DFT results

formula	symmetry	system	theory	result
YbAuSb	P6₃mc, #186	-	r2SCAN	rigidity modulus 26 GPa; elastic modulus (E) 68 GPa
SrCu₂O₄	I4₁/a, #88	-	PBE	cell volume per atom 12 Å3/atom
ZrPS	P4/nmm, #129	NM calculation	r2SCAN	cell volume per atom 17 Å3/atom
CdIBr	R3m, #160	-	HSE06	computed minimum direct energy gap 3.21 eV
KAgAc₂Se₄	R3̄m, #166	-	r2SCAN	ΔE_f -1.7 eV atom⁻¹
BaAlSi	P2₁3, #198	-	PBE	computed E_gap 0.0 eV
Ta₂ReTc	Fm3̄m, #225	-	PBEsol	ΔE_f -0.4 eV atom⁻¹
AcMoBO₆	P2₁, #4	-	r2SCAN+rVV10	ΔE_f -2.9 eV atom⁻¹
GaRuO4	I41md	-	r2SCAN	mass per unit volume 6.30 g/cc; decomposition energy ΔE_d (compound minus competing phases) 4 meV atom⁻¹; cohesive energy 4.88 eV atom⁻¹
Li₃Fe₅S₈	Pm, #6	-	r2SCAN	ΔE_f -0.8 eV atom⁻¹
KTaN₂	I4̄2d, #122	-	r2SCAN+rVV10	net magnetization 0.0 μ_B/atom
YRu3B2	P6/mmm	-	PBE	mass per unit volume 8.65 g/cc; decomposition energy ΔE_d (compound minus competing phases) -5 meV atom⁻¹; cohesive energy 6.62 eV atom⁻¹; DOS at the Fermi level 0.62 per eV per atom
PtGa2I8	C2/m	-	r2SCAN+rVV10	mass per unit volume 5.21 g/cc; decomposition energy ΔE_d (compound minus competing phases) 12 meV atom⁻¹; cohesive energy 2.60 eV atom⁻¹
Pt3Ga	P4/mbm	-	PBE	net magnetization 0.0 μ_B/atom
Fe₈C	I4/mmm, #139	-	r2SCAN	maximum local magnetic moment 3.02 μ_B; μ_0M_s 2.34 T; absolute spin polarisation at the Fermi level 17 %; energy of the lowest non-ferromagnetic order relative to the ferromagnetic state 238.9 meV per magnetic atom
CoThI₅Br	P1̄, #2	-	r2SCAN+U	ΔE_f -1.1 eV atom⁻¹
Gd₆MnSn₂	P6̄2m, #189	-	PBE	ΔE_f -0.4 eV atom⁻¹
LiCrO₂	R3m, #160	-	r2SCAN+rVV10	mass per unit volume 4.37 g/cc; decomposition energy ΔE_d (compound minus competing phases) 24 meV atom⁻¹; cohesive energy 5.21 eV atom⁻¹
Li₅Cu₃S₄	P4̄2m, #111	-	r2SCANh	ΔE_f -1.0 eV atom⁻¹
Hf₂MnFe₃	P6₃/mmc, #194	-	r2SCAN with spin-orbit coupling in second variation	r2SCAN orbital moment on the atom with the largest magnetic moment -0.014 μ_B
WMnFe	Imma, #74	-	r2SCAN	net magnetization 0.3 μ_B/atom
ThMnAl	P4/nmm	-	r2SCAN	net magnetization 0.0 μ_B/atom
Rb3TlBr6	R-3c	-	r2SCAN+rVV10	ΔE_f -1.4 eV atom⁻¹
LiMnPO₄·6H₂O	R3, #146	compare: mixture	RPBE	RPBE band gap 3.16 eV